Calculated properties

When ordered Cd0.125Hg0.5Zn0.375Se [#160] is calculated with r2SCAN meta-GGA, the mass per unit volume is 6.750 g/cm^3, the average distance from each atom to its closest neighbor is 2.554 Å, the lattice parameter a is 4.214 Å, the cell length c is 83.64 Å and the ⟨d⟩ from the Se site to its 4 NNs is 2.595 Å.
We ran r2SCAN meta-GGA on Nb2VC3 [P4/mmm] and found that its E_f is -0.60 eV/atom.